Crystal  Case  Theory  Remark  Result
bare Au(111)  ordered monolayer of the phosphonic acid C12H24F3O3P (R-PO(OH)2 → RPO3H* + ½ H2, R = 12,12,12-trifluorododecyl), 3.43 molecules per nm², 1 per cell  rev-vdW-DF2  without the herringbone reconstruction  count of tail torsion angles in the gauche state 0 per cell; mean count of surface attachment bonds 2 per molecule; mean d(O_mol–Au_surf) 2.29 Å
bare tetragonal SrTiO3(001), SrO-ended  ordered monolayer of the sulfonic acid C4H10O3S (R-SO3H → RSO3* + H*, R = butyl, H* on a surface anion), coverage 4.95 molecules nm⁻², 3 per surface cell  rev-vdW-DF2  -  count of tail torsion angles in the gauche state 0 per cell; mean count of surface attachment bonds 4 per molecule; mean d(O_mol–Sr_surf) 2.72 Å
bare m-ZrO2(-111) surface  ordered monolayer of the phosphonic acid C12H24F3O3P (R-PO(OH)2 → RPO3H* + H*, R = 12,12,12-trifluorododecyl, H* on a surface anion), coverage 2.25 molecules nm⁻², 1 per surface cell  rev-vdW-DF2  protons moved, so the layer isn't quite the equation's product  count of tail torsion angles in the gauche state 0 per cell; mean count of surface attachment bonds 3 per molecule; mean d(O_mol–Zr_surf) 2.19 Å
(111) face of bare aluminum  ordered monolayer of the thiol C11H25NS (R-SH → RS* + ½ H2, R = 11-aminoundecyl), coverage 3.63 molecules nm⁻², 1 per surface cell  rev-vdW-DF2  -  count of tail torsion angles in the gauche state 0 per cell; mean count of surface attachment bonds 2 per molecule; mean d(S_mol–Al_surf) 2.45 Å